tetragonal LaBiV$_{2}$O$_{8}$ [I$\bar{4}$m2]; r2SCAN; heat capacity per unit mass at constant volume and 298 K: 0.396 kJ/(kg K)
Ag3AsS4 [Pmn21], holes; HSE06 + spin-orbit coupling; Seebeck coefficient at 300 K and a carrier concentration of 1e+18 cm⁻³: 541 μV K⁻¹; Seebeck coefficient at 300 K and a carrier concentration of 1e+19 cm⁻³: 347 μV K⁻¹; Seebeck coefficient at 300 K and a carrier concentration of 1e+20 cm⁻³: 180 μV K⁻¹; Seebeck coefficient at 300 K and a carrier concentration of 1e+21 cm⁻³: 71 μV K⁻¹
trigonal NiTa$_{2}$O$_{6}$ (nickel tantalate) [P321]; r2SCAN+U; rms vibrational amplitude of nickel along a single axis at T = 0 K: 0.038 Å; rms vibrational amplitude of tantalum along a single axis at T = 0 K: 0.027 Å; rms vibrational amplitude of oxygen along a single axis at T = 0 K: 0.052 Å
tetragonal KNiPS$_{4}$ [P4$_{2}$/mnm], evaluated at temperature T = 300 K; r2SCAN+rVV10; κ$_{ph}$ ∥ a: 1.7 W/m-K; LTC along the b-axis: 1.7 W/m-K; lattice thermal conductivity along the c axis: 0.46 W/m-K